DFT results

mBEEF gives BCl2H8InNa4O8 (space group P-4m2) a formation energy referenced to the P4/nmm phases of Na2H4BO4Cl and Na2H4InO4Cl of 0.714 meV/atom.